compound & symmetry & theory & remark & energy of mixing from WO3 and WS3 in the Pm-3m structure [meV/atom] \\
\hline
W$_2$S$_5$O & I4/mmm & DFT (LDA) & doubtful: the cell and its end members may not have kept one structure & 42.17 \\